DFT results

r2SCAN with semicore states predicts that an O atom (bonded to 2 Ga and 2 Zn at 1.84 to 2.26 Å) in amorphous InGaZnO₄ cooled from the melt at 270 K/ps (pristine structure from quench run 8) (remark: such values missed their lab check; a learned potential made the glass) has a ¹⁷O QCC (C_Q) of -3.30 MHz.